r2SCAN on r2SCAN+rVV10 geometries predicts that a surface Ga atom (bonded to 3 N, and to N of the adsorbate; level with the adsorbate-free surface's top heavy atom; Ga-N 1.87 to 1.98 Å, Ga-adsorbate N 2.04 Å; one of 2 alike) beside the adsorbed product of the step Hf(NMe2)4 → Hf(NMe2)3* + NMe2* on clean GaN(10-10) (surface coverage 1.01 nm⁻²) (remark: the product may have lower forms) has a Q_Bader of Ga (ground state) of 1.60 e, a QTAIM charge of Ga in the presence of the core hole, including the hole's charge of 1.91 e and a spread of initial-state Ga 2p3/2 binding-energy shifts over like sites (maximum minus minimum) of 0.06 eV. r2SCAN gives the oxygen self-interstitial paired with silicon replacing gallium in β-Ga2O3 (C2/m) (-1 charge state, on the gallium site with 4 oxygen neighbors between 1.84 and 1.87 Å) a Bader atomic charge at a single Ga site (distance to defect centre: 3.8 Å) of 1.91 e, a Bader atomic charge at a single O site (distance to defect centre: 4.1 Å) of -1.30 e, a Bader atomic charge at a single O site (distance to defect centre: 4.7 Å) of -1.30 e and a Bader atomic charge at a single Ga site (distance to defect centre: 4.7 Å) of 2.00 e.